{"compound": "Si0.5Ge0.5(100)-(2×1), with one Cl on each dimer atom", "system": "O atom (bonded to Si and Ge of the surface) of reacted O3 (split into 2 × O (on Si) and O (on Ge and Si)), coverage 0.82 per nm²", "method": "HSE06 ΔSCF on r²SCAN+rVV10 geometries", "remark": "one random arrangement of the alloy; other products may be lower", "binding energy Eb of the oxygen 1s level with respect to the vacuum level of the surface without adsorbates (calibrated to one measured line) [eV]": 536.57}
{"compound": "diffusion of rhenium along the Σ5 (310)[001] symmetrical tilt grain boundary in body-centered cubic molybdenum", "method": "PBEsol", "remark": "the same calculation in r2SCAN missed its lab check", "Re interstitial/interstitialcy migration energy, [001] direction [eV]": 0.77, "Re interstitial/interstitialcy migration energy, [1-30] direction [eV]": 0.90}
{"compound": "chlorine-passivated Si(100)-2×1 surface with one chlorine atom on each dimer atom", "system": "etch step Cl2(g) → Cl (held as an anion, near the surface but with no covalent bond to it) + Cl (on the site's own Si and its neighbour Ge), with the surface's Si-Ge parted (the first reaction of Cl2 near the Si-Ge back bond of (*Ge)2(*GeCl)SiCl; Ge in place of three of the site's Si neighbours), 1.18 nm² cell", "method": "r²SCAN+rVV10", "zero-point energy correction to the barrier relative to the adsorbed reactant [eV]": -0.01, "ZPE(TS) − ZPE(separated reactants) [eV]": 0.00, "zero-point contribution to the adsorption energy of the reactant [eV]": 0.01, "ZPE correction to the reaction energy (separated reactants → product) [eV]": 0.03}
{"compound": "β-Si3N4(0001) (NH2: 6.0/nm², NH: 6.0/nm²)", "system": "reaction N-SiH2(NEt2)* + NH2 → N-SiH2(NEtCHMe)* + NH3 (hydrogen abstraction by a radical; following N-H* + SiH2(NEt2)2 → N-SiH2(NEt2)* + HNEt2; the grafted Si is bonded to one NH of the surface), 1.50 nm² cell", "method": "HSE06-D3(BJ)//r²SCAN+rVV10", "remark": "not checked against measurements; no other adsorption site was searched", "initial-state adsorption energy ΔE_ads (negative if energetically favourable) [eV]": -0.07}
{"compound": "conversion of H3PO4 and Ge(OH)2(OGeH3)2 to P(O)(OH)2(OGe(OH)2(OGeH3)) and GeH3(OH) in aqueous medium", "system": "undissociated molecules at 1 mol/L in pure water, no explicit solvent", "method": "ωB97M-V/SMD//B3LYP-D4", "remark": "checked against only a few measurements", "Gibbs free energy change for the reaction at 25 °C [kJ mol⁻¹]": -0.1, "ΔE_elec of reaction [kJ mol⁻¹]": -5.1}
{"compound": "a-In–Ga–Zn–O with cation ratio In:Ga:Zn = 3:1:1", "system": "O atom (bonded to 3 In and 1 Zn at 1.88 to 2.19 Å), defect-free, quenched sample 8", "method": "r²SCAN", "remark": "such values missed their lab check; a learned potential made the glass; the sign means little, as η is near 1", "C_Q (e²qQ/h) of ¹⁷O [MHz]": -1.44, "quadrupole asymmetry parameter η": 0.91}
{"compound": "monoclinic HfO2", "space_group": "P21/c", "system": "La on Hf's site next to Nb on Hf's site, charge +2, spin 1, about C1 symmetry, nucleus: O with 3 Hf at 2.13 to 2.16 Å, 1 O at 2.36 Å and 1 La at 2.37 Å, 2.36 Å from the atom with the most spin", "method": "DD-PBE0 on HSE06 geometries", "remark": "the sign means little, as η is near 1", "quadrupolar coupling constant χ of oxygen-17 [MHz]": -0.59}
{"compound": "[CeF3(OH)(H2O)3] (solvent: water)", "system": "pentagonal bipyramidal, singlet", "method": "B3LYP-D4/C-PCM with no outer waters", "r(O–H) for the most positive H [Å]": 0.971, "zero-point energy (ZPE) [kJ mol⁻¹]": 227.5, "co-ordination number of the cerium centre": 7}
{"compound": "GaN(0001) with a 75:25 NH2/NH3 termination of the top Ga atoms", "system": "recoil ejection of NH3 from the surface, kick along the outward normal to the group NH3 as a whole, which has 1 N-Ga bond to the surface and whose N lies 0.55 Å below the highest atom, 1.05 nm² cell at 0 K, one trajectory after a recoil of 2.521 eV", "method": "r²SCAN molecular dynamics", "remark": "may be off, as the trajectory didn't conserve energy well", "potential energy gain after 10.3 fs [eV]": 0.72, "potential energy gain after 23.8 fs [eV]": 1.49, "potential energy gain after 40.3 fs [eV]": 1.82, "potential energy gain after 59.8 fs [eV]": 1.90, "potential energy gain after 82.3 fs [eV]": 1.88, "potential energy gain after 107.8 fs [eV]": 1.94}
{"compound": "amorphous In-Ga-O with In:Ga = 2:1", "system": "O atom (bonded to 2 In and 1 Ga; 3.98 Å from the defect) at interstitial H (charge -1; as H on metal; nearest metals In at 1.8 Å, In at 2.0 Å, In at 3.0 Å, In at 3.4 Å and Ga at 3.5 Å)", "method": "HSE06 on r²SCAN geometries", "remark": "such values missed their lab check; a learned potential made the glass; usually not the lowest form at this charge; includes a lasting rearrangement of the glass", "C_Q (e²qQ/h) of ¹⁷O [MHz]": 6.04}
{"compound": "gaseous Ga(NHMe)3", "system": "name: tris(methylamido)gallium", "method": "binary-encounter-Bethe (BEB) theory on G0W0 levels//ωB97X-D3(BJ)", "remark": "not checked against measurements", "total EI cross section (70 eV) [Å²]": 20.4, "total EI cross section (100 eV) [Å²]": 20.0, "total EI cross section (200 eV) [Å²]": 16.2, "total EI cross section (500 eV) [Å²]": 9.80, "total EI cross section (1000 eV) [Å²]": 6.06}
{"compound": "O vacancy with added H near the interface of orthorhombic HfO2(100) on amorphous SiO2", "system": "0.7 Å into the orthorhombic HfO2 from interface 1", "method": "r²SCAN", "remark": "one site in one model; shallow levels aren't counted; the passivant doesn't stay bonded at the defect; the defect moves or rebonds away from this site; its depth differs with its charge", "preferred charge state with EF at the top of the valence band of orthorhombic HfO2 [e]": 3, "favoured charge state with the Fermi level at the conduction band edge of orthorhombic HfO2 [e]": -1}
{"compound": "H3PO4 cleavage of the Si–O bond at a Si(OH)–O corner of an otherwise H-terminated Si4O6 cage, a SiO2 cluster model, in water", "system": "3 further explicit waters, etchant at 1 mol/L, associative path", "method": "PBE0-D3(BJ)/SMD//B3LYP-D4", "remark": "this method missed its lab check", "largest free energy barrier at 25 °C measured from the reactants or any preceding minimum [kJ mol⁻¹]": 48.5, "log10 of the Eyring rate constant per bond (s⁻¹) at 25 °C and 1 M etchant": 4.3}
{"compound": "layered hexagonal (held flat) GaN with Lu on 33.3% of the cation sites", "system": "clamped to the wurtzite phase's (0001) plane at -1% biaxial strain, one quasi-random Ga32Lu16N48 cell", "method": "r²SCAN+rVV10", "effective coordination number of Ga": 3.1, "average bond length of Ga [Å]": 1.862, "effective coordination number of Lu": 4.0, "average bond length of Lu [Å]": 2.133, "effective coordination number of N": 2.9, "average bond length of N [Å]": 1.912}
{"compound": "CHCHCCHCO* → CHCHCCH* + CO* on Ir(100)", "method": "harmonic transition-state theory on r²SCAN+rVV10//rev-vdW-DF2", "remark": "the same calculation in rev-vdW-DF2 missed its lab check on barriers", "200 °C forward rate constant, log10(k/s⁻¹)": 10.0, "300 °C forward rate constant, log10(k/s⁻¹)": 10.5, "400 °C forward rate constant, log10(k/s⁻¹)": 10.9, "log10 of the reverse rate constant in s⁻¹ at 300 °C, per site at unit coverages": 0.2}
{"compound": "cubic GaAs", "space_group": "F-43m", "system": "Si substituting for Ga at the As core of the Lomer edge dislocation, Burgers vector 1/2⟨110⟩, line along ⟨110⟩, glide plane (001), core structure: 5/7 ring, one defect per 16.0 Å of line", "method": "HSE06 on r²SCAN geometries", "remark": "the same calculation in r2SCAN missed its lab check in Si; includes the potential of a charged line, which depends on the cell; the crystal between the cell's cores is strongly sheared", "segregation energy to the dislocation for charge state +1, sign chosen so that positive means attraction [eV]": 0.25}
{"compound": "hexagonal MoC", "space_group": "P-6m2", "system": "fluorine trapped by the molybdenum vacancy", "method": "r²SCAN+rVV10 on rescaled r²SCAN geometries", "remark": "not checked against measurements", "log10 of the vacancy-to-host-atom ratio at which half of the fluorine is trapped at 100 °C": -55.1, "log10 of the vacancy-to-host-atom ratio at which half of the fluorine is trapped at 400 °C": -30.9, "log10 of the vacancy-to-host-atom ratio at which half of the fluorine is trapped at 800 °C": -19.7}
{"compound": "ZrO2(-111) (monoclinic, hydroxylated, bridging OH at 4.5 nm⁻²)", "system": "C atom (bonded to H, 2 C and Ru; one of 7 alike) of intact adsorbed Ru(EtCp)2, coverage 0.75 per nm²", "method": "PBEsol ΔSCF on r²SCAN+rVV10 geometries", "remark": "its lab check passed, but had no case like this", "binding energy Eb of the carbon 1s level with respect to the vacuum level of the surface without adsorbates (calibrated to one measured line) [eV]": 289.42}
{"compound": "protolytic elimination of CH4 from SiHF(CH3)2 + HF to form SiHF2CH3 in the gas phase", "method": "r²SCAN-D4//ωB97X-D3(BJ)", "remark": "the same calculation in ωB97M-V missed its lab check on activation energies", "enthalpy of the singlet transition state relative to the separated reactants at 298 K [kJ mol⁻¹]": 102.8}
{"compound": "β-Ga2O3", "space_group": "C2/m", "system": "vacancy of Ga next to interstitial H, on the Ga site with 4 O neighbours at a mean 1.84 Å, net spin 1 μB at charge +1 and 2 μB at charge 0, in a metastable form at charge +1", "method": "DD-r²SCAN", "remark": "may be a broken-symmetry spin state; one charge is never the lowest (negative U); the spin is unsure; such values missed their lab check", "emission bandwidth at 0 K for electron capture by a center of charge +1 [eV]": 0.60}
{"compound": "Cl* on O-precovered, Al/Rh-terminated RhAl(110) (8.9 O/nm²)", "system": "1.01 nm² cell", "method": "RPBE//rev-vdW-DF2", "remark": "the same calculation in rev-vdW-DF2 missed its lab check on clean surfaces; the surface itself rearranges; may include a further rebuilding of the surface", "ΔE_ads (negative for stable adsorption) [eV]": -3.18, "adsorption energy difference from the bare surface (positive if weaker) [eV]": -0.18}
{"compound": "cubic Ni3Si", "space_group": "Pm-3m", "system": "Sc diffusion via vacancies, starting from Sc on Ni's site and a vacancy of Ni, whose lowest pair has Sc moved to Si's site", "method": "r²SCAN", "net Bader charge of the Sc atom in the transition state [e]": 1.48, "local magnetic moment on Sc in the transition state [Bohr magnetons]": 0, "relaxation volume at the saddle point [Å3]": 9.2, "shortest Sc–Ni separation in the transition-state geometry [Å]": 2.47, "shortest Sc–Si separation in the transition-state geometry [Å]": 2.61}
{"compound": "C", "space_group": "Fd-3m", "system": "Au on C's site, charge -1, spin 1, about C3v symmetry, nucleus: C with 3 C at 1.48 to 1.49 Å and 1 Au at 1.89 Å, 1.89 Å from the atom with the most spin", "method": "PBEsol on HSE06 geometries", "carbon-13 contact hyperfine coupling [MHz]": -2.47, "dipolar ¹³C hyperfine coupling constant T (A∥ = a_iso + 2T) [MHz]": -0.76, "site spin magnetisation (Voronoi-cell integration) [electrons]": 0.020}
{"compound": "breaking of the Ge-O bond in a cluster model of SiGe oxide, Ge(OH)3-OSiH3, on reaction with H3PO4 in the aqueous phase", "system": "2 further explicit waters, etchant at 1 mol/L, associative path", "method": "ωB97M-V/C-PCM//B3LYP-D4", "remark": "this method missed its lab check; in ωB97M-V/SMD it lies below a neighboring minimum, so is no barrier from that side", "Gibbs free energy of the second transition state (H transfer) relative to the separated reactants at 25 °C [kJ mol⁻¹]": 32.6}